DFT results

S at the Σ9 (111)/(1̄1̄5) asymmetric [11̄0] tilt boundary of an fcc Cu bicrystal, substitutional at a Cu site 1.5 Å from the GB plane, one solute per 1.00 nm² by r2SCAN (remark: this method missed its lab check) => segregation energy ΔE_seg from a bulk Cu substitutional site (negative if bound) -0.44 eV